crystal	system	theory	remark	cleavage energy [J m⁻²]
orthorhombic germanium selenide	2D slab, 1-layer	rev-vdW-DF2	doubtful	0.46